4H-SiC (space group P63mc), carbon divacancy (V_C–V_C), 4H polytype, charge +1, spin 1/2, on the hexagonal site of C and the quasi-cubic site of C, about Cs symmetry, nucleus: C with 4 Si at 1.87 to 2.03 Å, 3.43 Å from the atom with the most spin, mean of 2 alike
functional: r²SCAN on HSE06 geometries
Voronoi atomic spin population ρ: 0.047 electrons

diamond cubic Si (space group Fd-3m), Al on Si's site next to interstitial Co, charge 0, spin 1, about C3v symmetry, nucleus: Si with 4 Si at 2.35 to 2.36 Å, 4.53 Å from the atom with the most spin, mean of 3 alike
functional: r²SCAN on HSE06 geometries
Voronoi atomic spin population ρ: 0.006 electrons